Calculated properties

Within DFT (LDA), rhombohedral S1 Se1 Te2 Zn4 (R3m) is found to have a calculated largest E$_{g}$ near the Fermi energy of 0.264 eV and a calculated energy gap between occupied and unoccupied states of 0.264 eV.
A neutral missing F atom (site 1 of 3) in triclinic F6 In1 Pt1 (P$\bar{1}$) (32-atom cell) was studied in DFT-r2SCAN, where its mean outward NN displacement Δr around the defect equals -0.350 Å and its maximum host-atom displacement equals 0.702 Å.
Within DFT-PBEsol, tetragonal La3 Sc1 Zn4(110) (P4/mmm) (9.8 Å film) is found to have a surface formation energy of 0.9 J m⁻².
orthorhombic Ga5 N3 S2 Se1 (Pmm2) was studied in DFT-r2SCAN, where its average volume per atom equals 16 A^3/atom.